Task: estimate the DFT (r2SCAN) result for a neutral titanium vacancy (site 1 of 3) in Ti₄VO₈ in C2/m (26-atom cell, from the pure elements).
Answer: defect formation enthalpy ΔH_f 2.92 eV